| crystal | system | theory | remark | net W growth per cycle (100 °C) [atoms/nm²] | net W growth per cycle (200 °C) [atoms/nm²] | net W growth per cycle (300 °C) [atoms/nm²] | net W growth per cycle (400 °C) [atoms/nm²] |
|---|---|---|---|---|---|---|---|
| thermal ALD of W on W(110) from WO2Cl2, then H2 | doses: 10 Pa for 2 s then 100 Pa for 10 s, with 5 s purges | a mean-field microkinetic model on r²SCAN+rVV10//rev-vdW-DF2 (worse than guessing on published processes) | this model missed its lab check; saturation is unsure, as dense layers rebuild the surface; no growth of W; that may be false, as this functional puts deposition too far uphill | 0.00 | 0.00 | 0.00 | 0.00 |